* CaAuBi (P63mc), +1.5% biaxial strain in the (0001) plane: LDA electronic density of states near the Fermi level (within about 0.2 eV) 0.192 states/eV per atom
* niobium monoxide (Pm-3m, #221), applied [001]–[110] shear of +2.25%: r2SCAN electronic density of states near the Fermi level (within about 0.2 eV) 0.337 states/eV per atom, strain energy 2.369 meV atom⁻¹, shear stress 2.704 GPa
* HfZr₃Sb₂P₂ (P3m1, #156): r2SCAN+SOC electronic density of states near the Fermi level (within about 0.2 eV) 0.235 states/eV per atom
* Sb₃Se₄ (R-3m, #166): rev-vdW-DF2 electronic density of states near the Fermi level (within about 0.2 eV) 0.452 states/eV per atom
* B₅PBi₂Sb₂ (Imm2, #44): PBEsol electronic density of states near the Fermi level (within about 0.2 eV) 0.035 states/eV per atom
* Mn2Co3NiAu2N (Fmm2): PBEsol electronic density of states near the Fermi level (within about 0.2 eV) 0.703 states/eV per atom, spin polarization near EF -24.67 %, largest local magnetic moment (spin contribution) 2.711 Bohr magnetons
* Ag₄Ir₅ (I4/mmm, #139): LDA electronic density of states near the Fermi level (within about 0.2 eV) 0.733 states/eV per atom
* Li₂CaAg₂Sb₂ (R-3m, #166): PBEsol electronic density of states near the Fermi level (within about 0.2 eV) 0.153 states/eV per atom
* CoCuAl₃ (I4mm, #107): WC electronic density of states near the Fermi level (within about 0.2 eV) 0.523 states/eV per atom
* Mo2Co (I4/mcm), -2.25% uniaxial strain along [110], other dimensions held: PBEsol electronic density of states near the Fermi level (within about 0.2 eV) 1.055 states/eV per atom, strain energy 9.515 meV atom⁻¹, uniaxial stress (+ tensile, − compressive) -10.33 GPa
* BiVCl6 (R-3), +2% uniaxial strain along [0001], other dimensions held: PBEsol electronic density of states near the Fermi level (within about 0.2 eV) 0.706 states/eV per atom, spin polarization near EF 100 %, largest local magnetic moment (spin contribution) 1.808 Bohr magnetons, strain energy 1.375 meV atom⁻¹, uniaxial stress (+ tensile, − compressive) 1.026 GPa
* Ag₄Cd₄Bi (I4/mmm, #139): HSE12s electronic density of states near the Fermi level (within about 0.2 eV) 0.248 states/eV per atom
* W4CoAl3 (Cm): HISS electronic density of states near the Fermi level (within about 0.2 eV) 0.314 states/eV per atom, spin polarization near EF -5.47 %, largest local magnetic moment (spin contribution) 1.968 Bohr magnetons
* LaYNi₄Ga₂ (P-6m2, #187), +2.4% (0001) biaxial strain: TPSS electronic density of states near the Fermi level (within about 0.2 eV) 0.641 states/eV per atom
* CaPt₂AlSn (P4/nmm, #129), uniaxial strain ε = +2% along [110]: r2SCAN electronic density of states near the Fermi level (within about 0.2 eV) 0.512 states/eV per atom, strain energy 0.329 meV atom⁻¹, uniaxial stress (+ tensile, − compressive) 0.402 GPa
* Cu₂Ge (Fm-3m, #225): rSCAN electronic density of states near the Fermi level (within about 0.2 eV) 0.366 states/eV per atom, average Fermi velocity 10.81 10⁵ m/s
* Ca₂NbO₄ (I4/mmm, #139), keeping the Sr₂NbO₄ lattice: r2SCAN electronic density of states near the Fermi level (within about 0.2 eV) 0.458 states/eV per atom
* ZrPt₆Al (P4/mmm, #123): r2SCAN electronic density of states near the Fermi level (within about 0.2 eV) 0.479 states/eV per atom, G_VRH 94.32 GPa, E_Hill 250.5 GPa, C11 331.4 GPa, C12 193.5 GPa, C13 199.1 GPa
* Ni₃Se (Cmcm, #63): vdW-DF2 electronic density of states near the Fermi level (within about 0.2 eV) 1.155 states/eV per atom
* TbAuCu4 (F-43m), on the lattice of UAuCu4: PBEsol+U electronic density of states near the Fermi level (within about 0.2 eV) 0.514 states/eV per atom, spin polarization near EF -11.85 %
* ReAgF₆ (R-3, #148): LDA electronic density of states near the Fermi level (within about 0.2 eV) 0.830 states/eV per atom, spin polarization near EF 100 %, largest local magnetic moment (spin contribution) 1.396 Bohr magnetons
* Sc₄ZrAg (P4/mmm, #123): HSE06 electronic density of states near the Fermi level (within about 0.2 eV) 0.830 states/eV per atom
* tetragonal SrCuO₂, +1.5% strain along [001], no Poisson relaxation: optB88-vdW electronic density of states near the Fermi level (within about 0.2 eV) 0.174 states/eV per atom, average Fermi velocity 6.939 10⁵ m/s
* TiMn₂ (Fd-3m, #227), ++−− spin pattern: r2SCAN electronic density of states near the Fermi level (within about 0.2 eV) 0.707 states/eV per atom, largest local magnetic moment (spin contribution) 2.229 Bohr magnetons
* HfNb₃C₂P₂ (P3m1, #156), keeping the TiNb₃C₂P₂ lattice: HSE06 electronic density of states near the Fermi level (within about 0.2 eV) 0.203 states/eV per atom
* CsTlTaCl₆ (P3m1, #156), -3% (0001) biaxial strain: LDA electronic density of states near the Fermi level (within about 0.2 eV) 0.968 states/eV per atom
* TiNi₃SiGe (P-6m2, #187), at p = 6 GPa: PBEsol+SOC electronic density of states near the Fermi level (within about 0.2 eV) 0.699 states/eV per atom
* TaCo₅Zn₄ (P4/mmm, #123): HSE06 (remark: doubtful: the cell isn't fully relaxed) electronic density of states near the Fermi level (within about 0.2 eV) 0.257 states/eV per atom, spin polarization near EF 26.00 %, largest local magnetic moment (spin contribution) 2.123 Bohr magnetons
* BaSn (P6₃/mmc, #194), keeping the BaBi lattice: HSE06 (remark: doubtful) electronic density of states near the Fermi level (within about 0.2 eV) 0.986 states/eV per atom
* MnFeSe2 (P-4m2): TM electronic density of states near the Fermi level (within about 0.2 eV) 0.489 states/eV per atom, average Fermi velocity 3.504 10⁵ m/s, spin polarization near EF 35.10 %, largest local magnetic moment (spin contribution) 2.178 Bohr magnetons
* ScFeC₂ (Amm2, #38), +1.6% (001) biaxial strain: r2SCAN electronic density of states near the Fermi level (within about 0.2 eV) 0.467 states/eV per atom, average Fermi velocity 2.629 10⁵ m/s, spin polarization near EF -48.61 %, largest local magnetic moment (spin contribution) 1.717 Bohr magnetons
* YNiLi (Pmma), on the lattice of YNiCu: r2SCAN electronic density of states near the Fermi level (within about 0.2 eV) 0.641 states/eV per atom